Computed values

compound & case & theory & remark & photon energy at which the O K-edge absorption cross section first reaches 0.25 Mb [eV] & normalized first moment of the O K-edge XAS spectrum over 528–548 eV [eV] & O K-edge XAS peak position (1st of 4 peaks) [eV] & O K-edge absorption peak energy (2nd of 4 peaks) [eV] & O K-edge absorption peak energy (3rd of 4 peaks) [eV] & O K-edge XANES peak energy (peak 4 of 4) [eV] \\
\hline
low-density amorphous InGaZnO$_{4}$ (5.24 g/cm³) & O atom (neighbours Zn at 1.90 Å (which has 4 O), In at 2.08 Å (4 O), Zn at 2.16 Å (4 O), In at 2.23 Å (5 O); 3.98 Å from the defect) at an O vacancy (charge +2; the missing O was bonded to 3 In and 1 Zn; nearest metals In at 2.4 Å, In at 2.6 Å, Zn at 2.8 Å, In at 3.2 Å and Zn at 3.3 Å), smeared by 1 eV, energy axis anchored to the peak position measured for ZnO & r2SCAN with half a core hole & such values missed their lab check; a learned potential made the glass; includes a lasting rearrangement of the glass & 531.29 & 538.44 & 533.8 & 536.8 & 539.0 & 547.3 \\